crystal  system  theory  remark  result
bare W(110) surface  reaction Hf(OtBu)4 → C16H35HfO4* + H* (by C-H scission; Hf(OtBu)4 = tetrakis(tert-butoxo)hafnium) at a full inhibitor layer of pyridine (bound by pyridine → C5H4N* + ½ H2; 4.7 per nm²), in-plane cell area 1.48 nm², pressure of the gas 10 Pa  transition-state theory on r²SCAN+rVV10  not checked against measurements; assumes that the H is carried off; the inhibitors move aside, over an unknown barrier; with estimated vibrations  log10 of net reaction events per site per second at 150 °C, disregarding competing reactions -29.6; log10 of net reaction events per site per second at 250 °C, disregarding competing reactions -25.4; log10 of net reaction events per site per second at 350 °C, disregarding competing reactions -22.5
amorphous Si3N4 with 4.3 NH2 and 4.3 NH per nm²  reaction N-H* + MoO2Cl2 → N-MoO2Cl* + HCl at a full inhibitor layer of benzenethiol (bound by PhSH + NH2* → C6H5S* + NH3; 3.4 per nm²), less one molecule per cell,, 1.16 nm² cell, gas at 10 Pa  transition-state theory on optB88-vdW//r²SCAN+rVV10  not checked against measurements; its edge-sharing tetrahedra may be unusually reactive; one patch of a glass that a learned potential made; other bonds change too; the slab has a lower form; with estimated vibrations  log10 of net reaction events per site per second at 250 °C, disregarding competing reactions -1.9; log10 of net reaction events per site per second at 400 °C, disregarding competing reactions -1.5; log10 of net reaction events per site per second at 550 °C, disregarding competing reactions -1.2
amorphous SiO2 with 4.1 OH per nm²  reaction [C2H2N3]* + Ru(EtCp)2 → EtCp* + [C2H2N3]Ru(EtCp) (Ru(EtCp)2 = bis(ethylcyclopentadienyl)ruthenium) at a full inhibitor layer of 1,2,4-triazole (bound by triazole + OH* → C2H2N3* + H2O; 3.4 per nm²), less one molecule per cell,, 1.45 nm² cell, gas at 10 Pa  transition-state theory on rev-vdW-DF2//r²SCAN+rVV10  not checked against measurements; a higher saddle may lie on the way; from a constrained structure, not a true saddle; one patch of a glass that a learned potential made; the by-product is still bonded; the slab has a lower form; with estimated vibrations  log10 of net reaction events per site per second at 150 °C, disregarding competing reactions -36.9; log10 of net reaction events per site per second at 250 °C, disregarding competing reactions -30.5; log10 of net reaction events per site per second at 350 °C, disregarding competing reactions -26.1
amorphous HfO2 with 6.7 OH per 100 Å² of surface  reaction PH2(tBu) → C4H10P* + H* (by P-H scission, with the H going to the surface's O; PH2(tBu) = (tert-butyl)phosphine), in-plane cell area 1.19 nm², pressure of the gas 10 Pa  transition-state theory on ωB97M-V//r²SCAN+rVV10  r2SCAN+rVV10 missed its lab check on sticking probabilities; a by-product's leaving isn't counted; one patch of a glass that a learned potential made; other bonds change too; the product can fall back, so it assumes a further step that takes 1 s  log10 of net reaction events per site per second at 150 °C, disregarding competing reactions -12.8; log10 of net reaction events per site per second at 250 °C, disregarding competing reactions -13.0; log10 of net reaction events per site per second at 350 °C, disregarding competing reactions -13.1; log10 of net reaction events per site per second at 450 °C, disregarding competing reactions -13.2